Task: estimate the r2SCAN meta-GGA result for the (10-10) surface of Nb2CoAl3 (space group P63/mmc) (4.4 Å film).
Answer: ⟨dNN⟩ 2.498 angstrom, slab thickness between the outermost nuclei 2.947 angstrom and minimum nearest-neighbour distance 2.436 angstrom

Q: What does HSE06 hybrid DFT give for a (100)-oriented surface of RbMgMnCl6 (space group #5) (13.0 Å thick layer)?
A: The ⟨dNN⟩ is 2.420 angstrom, the slab thickness between the outermost nuclei is 12.80 angstrom and the minimum nearest-neighbour distance is 2.216 angstrom.